First-principles data

At the HSE06 level, a near-interface Si vacancy, ZrO2/SiO2 on (001) Si (7.2 Å into the Si from interface 1, the upper (001) face of Si against SiO2, at a site bonded to 4 Si) (remark: one site in one model; a nearby site is lower; a lower state of another sort isn't counted; this method missed its lab check) shows an energy level above the valence band of silicon for a vertical change of charge state from +1 to 0 of 0.43 eV, a Franck-Condon shift in the final state of the +1 → 0 charge transition of 0.17 eV and a mass-weighted displacement ΔQ between charge states +1 and 0 of 6.2 amu^½ Å.